Calculated properties

Cu₃PS₂Se₂ in C2 (applied [100]–[010] shear of +2.25%) was studied in GGA-PBEsol, where its strain energy equals 1.340 meV/atom and its shear stress equals 1.042 GPa.
Si₈C₇Ge in Pm (+2.25% strain applied along the [001] axis) was studied in GGA-PBE, where its average volume per atom equals 11.7 Å³/atom.
SnPtS₂Se₂ in P2/m was studied in PBE+D3(BJ), where its a equals 5.422 Å, its unit cell dimension b equals 3.734 Å, its c equals 6.404 Å, its mass density equals 6.864 g/cc, its average nearest-neighbor distance equals 2.478 Å and its cell angle beta (conventional cell) equals 91.08 °.
KScTi₂O₆ in Amm2 was studied in GGA-PBE, where its enthalpy of formation equals -2.90 eV/atom.
VGe2 in Pnma was studied in GGA-PBE, where its enthalpy of formation equals -0.12 eV/atom.
Within GGA-PBE, BaCaTi₂O₆ in P4/mmm (ordered P4/mmm structure with 67% unlike-atom pairs) (remark: doubtful: it includes the strain energy of another functional's geometry) is found to have an energy difference ΔE with respect to the Fm3̄m ordered configuration of -6.846 meV/atom.
Within PBEsol+D3, an ultrathin sheet of gallium selenide (GaSe) (in-plane εxx = εyy = +0.75%) is found to have a strain energy of 0.792 meV/atom and a mean in-plane stress (σxx + σyy)/2 (negative in compression) of 0.704 N/m.
Within r²SCAN, InGa₂Al₃P₆ in Pm is found to have an average volume per atom of 21.3 Å³/atom.